Calculated properties

melt-quenched amorphous InGaZnO₄ (quench rate 3 K/ps), Zn atom (bonded to 4 O at 1.85 to 2.09 Å), pristine structure from quench run 5 | r2SCAN with semicore states (remark: such values missed their lab check; a learned potential made the glass) | zinc-67 quadrupolar coupling C_Q 26.6 MHz